DFT results

When 3R graphite (C) (shear strain of +2.25% between the [1-100] and [11-20] directions) is calculated with r2SCAN+rVV10, the computed band gap is 0.00 eV. Experimentally, unstrained C (diamond) has a band gap of 5.47 eV (near room temperature).